DFT results

| Compound | Space group | Case | Functional | Remark | Formation energy from the elements [eV atom⁻¹] |
|---|---|---|---|---|---|
| In2AlBAs4 | Amm2 | - | r2SCAN | - | -0.17 |
| TiSn2Te6 | R-3 | R3 order with 67% unlike pairs | r²SCAN+D3(BJ) | - | -0.33 |
| tetragonal MgCdCo₂Te₄ | I4̄m2 | - | MACE-MPA-0 (machine-learned potential) | - | -0.10 |
| cubic NaYbF₃ | Pm3̄m | - | r2SCAN | doubtful: two programs disagree under PBEsol | -3.78 |